Simulation summary

ferroelectric orthorhombic HfO2, Si_Hf, charge +1, spin 1/2, about C1 symmetry, nucleus: O with 1 Si at 1.78 Å and 2 Hf at 2.48 to 2.72 Å, with the most spin
functional: DFT-HSE06
remark: the electron may be partly the host's own
smallest-magnitude principal value of the ¹⁷O hyperfine tensor: 62.3 MHz
¹⁷O principal hyperfine coupling constant (middle by magnitude): 62.8 MHz
¹⁷O principal hyperfine coupling constant (largest in magnitude): -278 MHz
core correction A1c to the ¹⁷O Fermi-contact hyperfine coupling: 97.4 MHz

α-quartz SiO2 [P3221], As on Si's site next to interstitial F, charge +1, spin 1/2, about C1 symmetry, nucleus: O with 2 Si at 1.59 to 1.61 Å, 4.11 Å from the atom with the most spin
functional: DFT-HSE06
smallest-magnitude principal value of the ¹⁷O hyperfine tensor: -4.58 MHz
¹⁷O principal hyperfine coupling constant (middle by magnitude): -4.87 MHz
¹⁷O principal hyperfine coupling constant (largest in magnitude): -11.4 MHz
core correction A1c to the ¹⁷O Fermi-contact hyperfine coupling: 1.54 MHz

ordered Hf0.5Zr0.5O2 [Pc], Si_Hf, polar orthorhombic phase, Hf and Zr in alternate (001) planes, charge -1, spin 1/2, about C1 symmetry, nucleus: O with 2 Zr at 2.08 to 2.13 Å and 1 Hf at 2.15 Å, 2.64 Å from the atom with the most spin
functional: DFT-HSE06
smallest-magnitude principal value of the ¹⁷O hyperfine tensor: -40.3 MHz
¹⁷O principal hyperfine coupling constant (middle by magnitude): -40.4 MHz
¹⁷O principal hyperfine coupling constant (largest in magnitude): -53.1 MHz
core correction A1c to the ¹⁷O Fermi-contact hyperfine coupling: 2.61 MHz

alpha-Al2O3 [R-3c], Zn_Al, charge 0, spin 1/2, about C1 symmetry, nucleus: O with 3 Al at 1.83 to 1.92 Å and 1 Zn at 1.94 Å, 2.71 Å from the atom with the most spin
functional: DFT-HSE06
smallest-magnitude principal value of the ¹⁷O hyperfine tensor: 2.41 MHz
¹⁷O principal hyperfine coupling constant (middle by magnitude): 2.48 MHz
¹⁷O principal hyperfine coupling constant (largest in magnitude): -32.0 MHz
core correction A1c to the ¹⁷O Fermi-contact hyperfine coupling: 9.26 MHz